Computed values

Crystal  Theory  Remark  Result
the reaction Mo(NH)Br3* → Mo(HBr)NBr2* on Mo/N-terminated β-Mo2N(001)  harmonic transition-state theory on r²SCAN+rVV10//rev-vdW-DF2  the same calculation in rev-vdW-DF2 missed its lab check on barriers; a bond is so stretched that an adsorbate may be little more than its pieces; the program warned about an electronic state  log10 k_b(300 °C) in s⁻¹, backward reaction 7.3
reaction Ni(EtCp)2* → Ni(cyclo[C(CHCH3)CHCHCHCH])(EtCp)* + H* on Ni(111)  harmonic transition-state theory on r²SCAN+rVV10//rev-vdW-DF2  the same calculation in rev-vdW-DF2 missed its lab check on barriers; its magnetic state may differ from rev-vdW-DF2's  common logarithm of the rate constant of the back reaction in s⁻¹ per site, at 300 °C and unit coverages -6.5
Mo(CH₃)Cl₄(ads) → MoCl₄(ads) + CH₃(ads) on Mo(110)  harmonic transition-state theory on RPBE//rev-vdW-DF2  only an estimate, as no saddle converged; a reactant or product has no intact minimum  common logarithm of the rate constant of the back reaction in s⁻¹ per site, at 300 °C and unit coverages -1.0
SiF₂* → SiF* + F* on Si/Ti-terminated Ti₅Si₃(0001)  harmonic transition-state theory on RPBE//rev-vdW-DF2  its magnetic state may differ from rev-vdW-DF2's; the program warned about an electronic state; the barrier may be too low, as DFT didn't follow the whole path  common logarithm of the rate constant of the back reaction in s⁻¹ per site, at 300 °C and unit coverages 4.5; base-10 logarithm of the reactive sticking coefficient at 300 °C 0.0